{"formula": "TlCdF3", "sg": "Amm2", "xc": "r2SCAN", "total magnetic moment per atom [Bohr magnetons per atom]": 0.0}